adsorbed Sn4 cluster on otherwise adsorbate-free wurtzite ZnO(101̄0), before reaction with the surface | rev-vdW-DF2 (remark: the same calculation in r2SCAN+rVV10 missed its lab check) | E(heaped or upright) − E(flat-lying) 0.79 eV
6-atom Co cluster on CH₃-terminated Si(111), with one CH₃ per top-layer Si atom, before reaction with the surface | HSE06+D3(BJ)//r2SCAN+rVV10 (remark: the same calculation in r2SCAN+rVV10 missed its lab check; may include a change of the surface itself; an atom lies within the surface; the lowest form lies wholly beneath the top layer; another search's cluster is lower in this method; a larger cell may hold a lower, longer shape; the program warned about an electronic state; the flat form isn't level) | E(heaped or upright) − E(flat-lying) -0.81 eV
Ni_5 on hydroxylated monoclinic HfO₂(1̄11) (2.3 terminal, 2.3 bridging OH per nm²), before reaction with the surface | rev-vdW-DF2 (remark: the same calculation in r2SCAN+rVV10 missed its lab check) | E(heaped or upright) − E(flat-lying) -0.42 eV